Computed values

scalar-relativistic PBE0 predicts that an isolated pair of neutral O and Sn atoms (lowest electronic state found, classical scattering by the repulsive part of the potential, by centre-of-mass energy) (remark: not checked against measurements) has an elastic momentum-transfer cross section Qm at 100 eV of 3.07 Å², an elastic momentum-transfer cross section Qm at 300 eV of 1.80 Å², an elastic momentum-transfer cross section Qm at 1000 eV of 0.889 Å² and an elastic momentum-transfer cross section Qm at 3000 eV of 0.404 Å².
LAK with a full core hole on r2SCAN geometries gives an O atom (of a hydroxyl; neighbours Ga at 1.95 Å (which has 4 O), Zn at 2.07 Å (5 O), Zn at 2.36 Å (5 O); H at 0.968 Å; 0.97 Å from the defect) at interstitial H (charge +1; as a hydroxyl; nearest metals Ga at 2.3 Å, Zn at 2.6 Å, Zn at 2.9 Å, Zn at 3.6 Å and Zn at 3.6 Å) in low-density a-InGaZnO₄ (ρ = 5.53 g/cm³) (broadened by 1 eV, energy scale aligned to the experimental peak of ZnO) (remark: such values missed their lab check; a learned potential made the glass; includes a lasting rearrangement of the glass) a photon energy at which the O K-edge absorption cross section first reaches 0.25 Mb of 533.22 eV, a center of mass of the O K-edge XAS spectrum between 528 and 548 eV of 539.15 eV, an energy position of peak 1 of 2 in the O K-edge X-ray absorption near-edge structure of 535.5 eV and an energy position of oxygen K-edge XANES peak 2 of 2 of 545.1 eV.
DFT-LDA gives TiO₂ in the rutile structure with Al on 2 of the Ti sites and 1 O site left vacant in 8 formula units (lowest arrangement found, (100) film at 0% biaxial strain, space group Cm, the ideal rutile cell's axes, single domain at 0 K and fixed strain) (remark: the same calculation in r2SCAN+rVV10 missed its lab check; undoped rutile TiO2 comes out much too soft) a mean static relative permittivity of 43.2, a static out-of-plane permittivity of 31.2, an εs along a of 31.3, a static κ along the b axis of 31.3 and a static dielectric constant along c of 67.0.
rev-vdW-DF2 predicts that the bond scission of adsorbed CH₂CO that gives CH₂C* and O* on molybdenum (111) (remark: not checked against measurements) has a reaction energy with each species adsorbed separately of -1.15 eV.
r2SCAN-D4//PBE0-D3(BJ) gives the gas-phase reaction Rh(acac)(chd) → Rh(chd) + acac (acac: acetylacetonato, chd: 1,3-cyclohexadiene) (remark: not checked against measurements; a structure keeps a stray imaginary mode) a DH_298 (bond dissociation enthalpy) of 456.2 kJ/mol.
PBE0-D3(BJ) on r2SCAN+rVV10 geometries gives the reaction Si-N + H2O → Si-OH + H-N of one molecule with one Si-N bond in amorphous SiOCN (hydrogen content 11 at.%, cell composition Si₄₀O₄₀N₁₈C₁₀H₁₄) (for one typical Si–N bond of length 1.72 Å, Si bound to 2 O and 2 N, departing N bound to 3 Si, Si–N–Si angles of 122° and 127° to this bond) (remark: the glass is a bond-switching model; the attacked bond doesn't fully break) a calculated HOMO–LUMO gap of the transition-state cell at Γ of 5.91 eV and a calculated Γ-point band gap of the product supercell of 5.80 eV.
ωB97X-D3(BJ) gives the gas-phase Co(CH₂CHCH₂)(CO)₃···Zn(C₂H₅)₂ adduct formed prior to ligand exchange to Co(C₂H₅)(CO)₃ and Zn(CH₂CHCH₂)(C₂H₅) (in the singlet electronic state) an entropy difference ΔS vs. free reactants (298 K, 1 bar) of -191.1 J/(mol K), an internuclear distance R(Co–Zn) of the additional bond between the two reactant fragments of 2.35 angstrom, a Mayer bond order for the additional inter-reactant Co-Zn bond of 0.42 and a sum of Hirshfeld charges on the atoms of the first reactant of -0.06 e.
HSE06 ΔSCF on r2SCAN+rVV10 geometries predicts that an N atom (in C16H41HfN4; bonded to H, 2 C and Hf; donating an H bond to O) of reacted Hf(NEt2)4 (turned into C16H41HfN4 (with H from the slab, on O)) on α-cristobalite SiO2(101) with 4.9 single silanols per nm² (coverage 0.61 per nm²) (remark: its lab check passed, but had no case like this; other products may be lower) has a N 1s BE (vs. E_vac of the adsorbate-free surface, one-point calibration to experiment) of 404.85 eV.
r2SCAN+rVV10 predicts that polar orthorhombic (Pca21) ZrO2 with Y on 6.25% of the cation sites and compensating vacancies on 1.56% of the O sites ((001) film at -3% biaxial strain, one quasi-random Zr30Y2O63 cell, lowest unconstrained path found for polarization reversal in 32 formula units) (remark: not checked against measurements; the path passes a structure below both polar states) has a polarization switching barrier of 23.3 meV per formula unit.
r2SCAN+rVV10 predicts that a rearranged configuration of F-bearing a-HfO₂ after HF adsorption at 6.7 molecules/nm² (periodic surface cell, 1.20 nm² in area) (remark: a rebuilt layer, which a real surface needn't reach; one patch of a glass that a learned potential made) has a mean net atomic charge (Bader) before modification, surface Hf that gains 1 added F neighbors of 2.71 e, a mean atoms-in-molecules (AIM) Bader charge after the modification for surface Hf having 1 added F in its coordination shell of 2.75 e, a bond distance before modification, averaged over the intact back bonds to the F and O neighbors of surface Hf that goes on to bind 1 added F of 2.131 angstrom and an average bond length d_avg of unbroken back bonds to F and O (modified surface, surface Hf bonded to 1 added F) of 2.113 angstrom.
RPBE//rev-vdW-DF2 predicts that SiICH₂CHCH₂ on Ni/Si-terminated NiSi(111) (remark: the same calculation in rev-vdW-DF2 missed its lab check; the surface itself rearranges) has a ΔE_form (ref. CH₄(g), SiH₄(g), HI(g), H₂(g)) of 1.54 eV.
rev-vdW-DF2//r2SCAN+rVV10 predicts that the removal of one surface atom as RuO4(g) on ruthenium (0001) surface, bare before adsorption, with 5.3 × 10¹⁴ O atoms/cm² adsorbed (periodic surface cell, 0.76 nm² in area) (remark: not checked against measurements; an upper bound) has an E_removal (easiest site found, any ligands from the surface) of 10.16 eV.
HSE06 hybrid DFT predicts that a vacancy of N in beta-Si3N4 (P63/m) (on the N site with 3 Si neighbours at a mean 1.73 Å, net spin 0 μB at charge +1 and 1 μB at charge 0) (remark: the carrier changes its orbital on the way; from an extrapolated curve; such barriers missed their lab check, and real ones can be far lower) has a classical electron-capture energy barrier from the crossing of the configuration-coordinate curves, initial charge +1 of 0.65 eV.
HSE06 (relaxed in HSE06) gives interstitial H in amorphous In-Ga-Zn oxide (In:Ga:Zn = 2:1:1) (171-atom sample no. 4) (remark: a learned potential made the glass; the activation energy is too high, to judge by measurements) a minimax barrier for long-range diffusion starting at the lowest-energy site, charge state +1 of 1.16 eV.
vdW-DF2 gives SiMe2(NMe2)2 adsorbed on bare β-Mo2N(001) (coverage 0.69 per nm², intact) (remark: the surface is metastable, as it has a lower form) a closest bonding distance of adsorbate N to surface Mo of 2.54 angstrom.
DD-PBE0 gives interstitial H in amorphous In2O3 (mean over samples) (remark: a learned potential made the glass; not checked against measurements) a charge transition level ε(+1/-1) below the CBM using the lowest-energy site of each charge state (-1 state restricted to the hydride) of -1.11 eV.